Simulation summary

| compound | method | remark | migration barrier of the pair of substitutional Ti and a vacancy on Ru sites (along [1-100]) [eV] | migration barrier of the pair of substitutional Ti and a vacancy on Ru sites (along [11-2-3]) [eV] |
|---|---|---|---|---|
| Ti diffusion along the [1-100] symmetric tilt boundary with a (11-22) boundary plane in hcp Ru | r2SCAN | this method missed its lab check | 2.00 | 1.43 |